Simulation summary

Formula & Space group & Theory & Remark & Result \\
\hline
triclinic KLi$_4$NbO$_5$ & P$\bar{1}$, triclinic & DFT (r2SCAN) & - & nearest neighbours (Nb–O) 1.86 Å; nearest neighbours (Li–O) 1.88 Å; nearest neighbours (K–Li) 2.76 Å \\
Pr2O2Te & I4/mmm & DFT (r2SCAN) & without LO-TO splitting & highest zone-center phonon frequency 470 cm⁻¹ \\